DFT results

| Formula | Space group | Case | Functional | Result |
|---|---|---|---|---|
| orthorhombic Pt$_2$Pd$_5$Al | Pbam, #55 | Pd$_{Al}^{×}$ defect, 32 atoms/cell | HISS | electronic DOS in a window of about ±0.4 eV centered on the Fermi energy 0.687 states/eV per atom |
| monoclinic IrAg$_2$Zn$_5$ | C2/m, #12 | Vac$_{Ir}^{×}$ defect, 32 atoms/cell | GGA-PBEsol | electronic DOS in a window of about ±0.4 eV centered on the Fermi energy 0.299 states/eV per atom |
| cubic TaMoFe$_4$ | F$\bar{4}$3m, #216 | Vac$_{Mo}^{×}$ defect, 24 atoms/cell | GGA-PBEsol | electronic DOS in a window of about ±0.4 eV centered on the Fermi energy 1.290 states/eV per atom; spin polarization near E$_F$ 2.14 %; net spin magnetization integrated over the cell 18 Bohr magnetons; maximum spin magnetic moment on a single atom 1.248 Bohr magnetons |
| hexagonal Mg$_3$RuRh$_2$Sn$_3$ | P$\bar{6}$2m, #189 | Vac$_{Mg}^{×}$ defect, 27 atoms/cell | HSE | electronic DOS in a window of about ±0.4 eV centered on the Fermi energy 0.397 states/eV per atom |
| monoclinic LaIrCu | C2/m, #12 | Vac$_{Ir}^{×}$ defect, 36 atoms/cell | HSE | electronic DOS in a window of about ±0.4 eV centered on the Fermi energy 0.398 states/eV per atom |
| tetragonal Mg$_3$Pt$_{12}$Bi | P4/mmm, #123 | - | GGA-PBEsol | electronic DOS in a window of about ±0.4 eV centered on the Fermi energy 0.659 states/eV per atom |
| rhombohedral Pt$_3$Ag$_5$ | R$\bar{3}$m, #166 | - | r²SCAN | electronic DOS in a window of about ±0.4 eV centered on the Fermi energy 0.377 states/eV per atom |
| rhombohedral Ca$_3$Pd$_2$Ag$_7$ | R$\bar{3}$m, #166 | - | GGA-PBEsol | electronic DOS in a window of about ±0.4 eV centered on the Fermi energy 0.415 states/eV per atom; Voigt–Reuss–Hill shear modulus 30.81 GPa; E$_{Hill}$ 82.29 GPa; elastic stiffness coefficient c$_{11}$ 128.2 GPa; elastic stiffness coefficient c$_{12}$ 62.95 GPa; elastic stiffness coefficient c$_{13}$ 57.80 GPa |
| tetragonal Y$_4$ZnAl$_3$ | P4/mmm, #123 | Hf$_{Y}$ defect (next to 4 Al and 4 Zn), Hf doping level: 25% | r2SCAN+SOC | electronic DOS in a window of about ±0.4 eV centered on the Fermi energy 0.498 states/eV per atom |
| rhombohedral MgTi$_2$O$_4$ | R3m, #160 | Se$_{O}$ defect (site 4 of 4), 1 in every 16 substituted | BEEF-vdW | electronic DOS in a window of about ±0.4 eV centered on the Fermi energy 0.488 states/eV per atom |
| NbMoSe4 | Pmma | - | r2SCAN+rVV10 | electronic DOS in a window of about ±0.4 eV centered on the Fermi energy 0.519 states/eV per atom |
| cubic PtBiS | P2$_1$3, #198 | - | GGA-PBEsol | electronic DOS in a window of about ±0.4 eV centered on the Fermi energy 0.445 states/eV per atom; Voigt–Reuss–Hill shear modulus 37.17 GPa; E$_{Hill}$ 100.5 GPa; elastic stiffness coefficient c$_{11}$ 174.1 GPa; elastic stiffness coefficient c$_{12}$ 82.04 GPa; elastic stiffness coefficient c$_{44}$ 32.22 GPa |